Simulation summary

r²SCAN's bands fitted to HSE06's (with spin-orbit coupling) gives Li2SnSe3 (#9) a band-gap energy of the bands employed, from HSE06 with spin-orbit coupling (SOC) of 2.13 eV.
r²SCAN's bands fitted to HSE06's (with spin-orbit coupling) gives Zn5In2Te8 (#5) (temperature: 900, bands: hse06, carriers: electrons, doping: 19) a band-gap energy of the bands employed, from HSE06 with spin-orbit coupling (SOC) of 1.52 eV.
r²SCAN's bands fitted to HSE06's (with spin-orbit coupling) gives Zn3TeSe2 (#9) a band-gap energy of the bands employed, from HSE06 with spin-orbit coupling (SOC) of 1.94 eV.
r²SCAN's bands fitted to HSE06's (with spin-orbit coupling) predicts that ordered MgSe0.5S0.5 (#166) (temperature: 600, bands: hse06, carriers: electrons, doping: 19) has a band-gap energy of the bands employed, from HSE06 with spin-orbit coupling (SOC) of 2.77 eV.